Crystal; Space group; System; Functional; Conduction band minimum below the vacuum level [eV]
monoclinic Cs3SbS4·H2O (100); P21/c; top layer S, then Cs, from the bulk band edges; DFT-HSE06; 2.37
orthorhombic Sr4Fe4O11 (021); Cmmm; top layer O, then Fe4O5, from the bulk band edges; DFT-HSE06; 5.02
monoclinic ScGaO3 (001); C2/c; top layer 3 O, then Ga, from the bulk band edges; DFT-HSE06; 2.33
stannite CFTS (101); -; top layer a half-occupied layer of Sn, then S, from the bulk band edges; DFT-HSE06; 4.51
BaCuScSeS2; Cmcm; (011) surface, ending in Cu over SeS, from the bulk band edges; DFT-r2SCAN; 4.06
rhombohedral HgIn4P4S (11-20); R3m; top layer HgIn4P4S, then HgIn4P4S, from the bulk band edges; DFT-HSE06; 4.51
Sc2Si9B36C; Cm; (110) surface, ending in SiB2 over 2 B, from the bulk band edges; DFT-HSE06; 4.50
orthorhombic TlAgS (001); Pnma; top layer Ag, then S, from the bulk band edges; DFT-HSE06; 3.12